Computed values

[r2SCAN+rVV10] Ca4Bi2N (space group I4/mmm): plasma frequency = 2.46 eV, rms Fermi velocity = 3.92 ×10⁵ m/s, resistivity times mean free path = 33.7 ×10⁻¹⁶ Ω m², lowest plasma frequency = 2.12 eV, highest plasma frequency = 2.61 eV, resistivity times mean free path along best axis = 29.8 ×10⁻¹⁶ Ω m²
[r2SCAN with spin–orbit coupling] F6GaNb (space group P312, No. 149): r2SCAN gap with the coupling = 3.47 eV
[DFT (r2SCAN)] Cu2F8PbRb (space group I-4, No. 82): net spin moment (with spin-orbit coupling) = 1.00 μB per formula unit
[DFT (r2SCAN)] AuN2Ti4Zn (space group P-6m2, No. 187): permittivity at 633 nm (ε1) = -0.35, permittivity at 633 nm (ε2) = 18
[r2SCAN+rVV10] Nd2PrSe6Tl3 (space group C2/m, No. 12): hole mass (normal to the ab plane) = 0.19 m_e, hole mass (along a) = 0.38 m_e, hole mass (along b) = 0.38 m_e
[DFT (r2SCAN)] IrTi2V2 (space group I4/mmm, No. 139): net moment = 0.00 μB per atom
[DFT (r2SCAN)] Cr2PtRh6 (space group C2/m, No. 12): largest spin moment within a sphere = 2.74 μB
[DFT (r2SCAN)] KLa(SO4)2·H2O (space group P3221): density = 3.25 g/cm³
[DFT (r2SCAN)] Pd4Pt3 (space group C2/m): elastic constant (C46) = -6.0 GPa
[r2SCAN+rVV10] Br6FeIr (space group P-31c, No. 163), 193Ir Mössbauer spectroscopy: isomer shift against Ir metal (Ir) = -1.82 mm/s
[DFT (r2SCAN)] CaGa2Zn10 (space group Fmmm, No. 69): nearest neighbours (Zn–Zn) = 2.52 Å, nearest neighbours (Zn–Ga) = 2.61 Å, nearest neighbours (Ca–Zn) = 3.14 Å
[DFT (r2SCAN)] RuTa2W2 (space group I4/mmm, No. 139): interband ε2 (3 eV) = 23, interband ε2 (5 eV) = 17